Computed values

* IrRhCo2 (space group No. 8), +2% uniaxial strain along [010]: PBEsol magnetization M 0.7 μB per atom
* Zr9Fe2P4 (space group No. 127): PBE magnetization M 0.0 μB per atom
* CuMnSb (space group No. 119), -2% uniaxial strain along [001]: PBEsol magnetization M 0.0 μB per atom
* La2MnFeO6 (space group No. 148), +2% uniaxial strain along [0001]: PBEsol (remark: not the ground state) magnetization M 0.1 μB per atom
* Li3VP2O8 (space group No. 12): PBE+U magnetization M 0.1 μB per atom
* MnInAl (space group Fmmm): PBEsol magnetization M 0.5 μB per atom
* MnGa4 (space group No. 229), +2.4% biaxial strain in the (001) plane, other dimensions held: PBEsol magnetization M 0.0 μB per atom
* FePtNi6 (space group No. 123): PBEsol magnetization M 0.8 μB per atom
* CuCoPtNi (space group No. 47): PW91 magnetization M 0.7 μB per atom
* VO2 (vanadium dioxide) (space group No. 141): RPBE magnetization M 0.3 μB per atom
* B2 CoFe (space group No. 221): MS2 magnetization M 2.3 μB per atom [experiment: saturation moment per atom 2.4 μB (nearly complete atomic order)]
* MnFe2Ni9 (space group No. 65), at 9 GPa: PBEsol magnetization M 1.2 μB per atom